Calculated properties

The (10-10) face of hexagonal Ti (P6/mmm, #191) (18.5 Å thick film) was studied in DFT-PBEsol, where its density of states within about 0.2 eV of the Fermi level equals 1.153 states/eV per atom.

ScGaO3 (C2/m) was studied in MACE-MPA-0 (machine-learned potential), where its volume equals 12.1 Å³ per atom.

Within DFT (r2SCAN), a substitutional P impurity at the O site (PO) in infinite-layer FeSrO2 (x_P = 25%) is found to have a density of states within about 0.4 eV of the Fermi level of 0.249 states/eV per atom, a spin polarisation near the Fermi level of 35.65 %, a net spin moment of the cell of 6.993 μB and a largest spin moment on one atom of 3.134 μB.

Within SevenNet-0 (machine-learned potential), Cd2ZnTe3 (Imm2) is found to have an energy of formation of -0.48 eV per atom.

Within revPBE, the (10-10) surface of La2Pd4CdPb (P-3m1) (12.1 Å film) is found to have a work function of 3.07 eV.

rhombohedral BiNbLi2O6 (R3, #146) was studied in DFT-PBE, where its density equals 5.547 g/cm³, its mean distance to the nearest neighbour equals 2.030 Å, its lattice constant a equals 5.405 Å, its lattice constant c equals 14.62 Å, its mean distance from Nb to its 3 nearest neighbours equals 1.909 Å and its mean distance from Bi to its 3 nearest neighbours equals 2.088 Å.

The (110) face of cubic SnTe (6.8 Å thick film) was studied in DFT-PBE, where its surface energy equals 0.40 J/m².

Within DFT (r2SCAN), Pb3ZrTiSnO9 (Pm) is found to have a mean distance from Ti to its 5 nearest neighbours of 1.958 Å and a mean distance from Sn to its 5 nearest neighbours of 2.049 Å.

monoclinic Si2GeC (Pm, #6) was studied in DFT-PBEsol, where its density of states within about 0.4 eV of the Fermi level equals 0.082 states/eV per atom.

The (11-20) surface of KNO3 (R3m) (11.0 Å film) was studied in PBE+D3, where its ionization potential equals 5.99 eV.

Within MACE-MPA-0 (machine-learned potential), the (10-11) face of tistarite (Ti2O3) (4.2 Å thick film) is found to have a surface energy of 1.23 J/m².

Within PET-OMat-S (machine-learned potential), a neutral Hf-on-Co antisite (HfCo) in tetragonal CuCoHf2 (P4/mmm, #123) (32-site supercell, all Δμ = 0 relative to the elemental phases) is found to have a defect formation energy of 2.13 eV.

Within DFT-PBE, a substitutional Mg impurity at the Cu site (MgCu) in monoclinic AlCuSiSe4 (C2, #5) (1/6 substitution) is found to have a lattice constant a of 7.816 Å, a lattice constant b of 10.72 Å, a lattice constant c of 8.169 Å, a mean distance from the doped site to its 4 nearest neighbours of 2.572 Å and a change in volume per atom of 1.756 %.

A substitutional vanadium impurity at the Nb site in tetragonal NbTi2N3 (I4/mmm, #139) (1/5 substitution) was studied in PBE+rVV10L (remark: doubtful: it includes the strain energy of another functional's geometry), where its substitution energy equals 0.01 eV.

L12 PdAu3 (Pm-3m) was studied in EAM (force field), where its bulk modulus equals 174 GPa.

Within DFT (r2SCAN), Ru3Pt (Imm2) is found to have a density of states within about 0.2 eV of the Fermi level of 1.045 states/eV per atom and a mean Fermi velocity of 4.015 10⁵ m/s.

Within DFT-PBE, the (11-20) face of hexagonal TiSiC2 (P6_3mc, #186) (7.9 Å thick film) (remark: doubtful: it includes the strain energy of another functional's geometry) is found to have a surface energy of 1.84 J/m².

As substituting for Se (next to 3 Mo) in NbMoS2Se2 (P3m1) (1 in 8) was studied in PBE+D3(BJ), where its substitution energy equals 1.40 eV.

The (001) face of rock-salt InN (14.0 Å thick film) was studied in SevenNet-l3i5 (machine-learned potential), where its surface energy equals 0.62 J/m².

Measurements on undoped KTa0.5Nb0.5O3 (alloy) find a band gap of 3.6 eV. A substitutional Na impurity at the K site (NaK) in cubic ordered KTa0.5Nb0.5O3 (Fm-3m, #225) (1/8 substitution) was studied in DFT (r2SCAN), where its calculated widest gap near the Fermi level equals 2.377 eV and its calculated gap between filled and empty levels equals 2.377 eV.

The (110) face of L10 CuNi (10.3 Å thick film) was studied in MEAM (force field), where its surface energy equals 1.57 J/m².

A two-dimensional crystal of alpha-SnS (Pnma, #62) (2-layer stack) was studied in rev-vdW-DF2, where its cleavage energy equals 0.52 J/m².

The (001) face of monoclinic CuCo (P2/m, #10) (22.3 Å thick film) was studied in DFT-PBE, where its net moment equals 0.80 μB per atom.

Within DFT (r2SCAN), a substitutional Cl impurity at the O site (ClO) (site 5 of 5) in rhombohedral Nb4Ag2O11 (R3c, #161) (1/22 substitution) is found to have a lattice constant a of 6.392 Å, a lattice constant c of 36.54 Å, a mean distance from the doped site to its 3 nearest neighbours of 2.601 Å and a change in volume per atom of 4.029 %.